When monolayer PtO2 stacked on monolayer WSe2 is calculated with r2SCAN+rVV10, the binding energy Eb is 18.1 meV/Å^2, the interlayer spacing is 3.09 Å and the interfacial dipole is 0.226 eV.